{"formula": "NaMg3N", "sg": "No. 194", "xc": "r2SCAN+rVV10", "magnetization M [μB/atom]": 0.00}
{"formula": "Ca2NiH6", "sg": "No. 225", "xc": "r²SCAN", "magnetization M [μB/atom]": 0.00}
{"formula": "Th2TcOs", "sg": "No. 225", "xc": "r²SCAN", "magnetization M [μB/atom]": 0.00}
{"formula": "Zn2NF", "sg": "No. 26", "xc": "r²SCAN", "magnetization M [μB/atom]": 0.00}
{"formula": "Cs2NaTlF6", "sg": "No. 225", "xc": "r²SCAN", "magnetization M [μB/atom]": 0.00}
{"formula": "ScNb3WSe8", "sg": "P63/mmc", "xc": "r²SCAN", "magnetization M [μB/atom]": 0.00}
{"formula": "Pb2GeS4", "sg": "Ibam", "xc": "r²SCAN", "magnetization M [μB/atom]": 0.00}
{"formula": "TlLuW2O8", "sg": "No. 164", "xc": "r²SCAN", "magnetization M [μB/atom]": 0.00}
{"formula": "Li2Pt3Cd7", "sg": "No. 164", "xc": "r²SCAN", "magnetization M [μB/atom]": 0.00}
{"formula": "NH4(Cl2)(HCl)Cl", "sg": "No. 8", "xc": "optB86b-vdW", "magnetization M [μB/atom]": 0.00}
{"formula": "cotunnite-type ThS2", "xc": "r²SCAN", "magnetization M [μB/atom]": 0.00}
{"formula": "BaCaTi2O6", "sg": "No. 26", "xc": "r²SCAN", "magnetization M [μB/atom]": 0.00}